First-principles data

monoclinic hafnium dioxide, Co_{i} defect, charge +2, spin 1/2, about Ci symmetry, nucleus: O with 1 Co at 1.87 Å and 3 Hf at 2.14 to 2.19 Å, 1.87 Å from the atom with the most spin, mean of 2 alike by r²SCAN on HSE06 geometries → quadrupole coupling eQVzz/h of ¹⁷O -3.77 MHz, net spin on the atom (in its Voronoi cell) -0.009 electrons
quartz (silicon dioxide) (P3221), O_{i}–O_{i} center, charge -1, spin 1/2, about C1 symmetry, nucleus: O with 1 O at 1.31 Å and 1 Si at 1.97 Å, part of the defect, 1.31 Å from the atom with the most spin by r²SCAN on HSE06 geometries → quadrupole coupling eQVzz/h of ¹⁷O -13.7 MHz, net spin on the atom (in its Voronoi cell) 0.440 electrons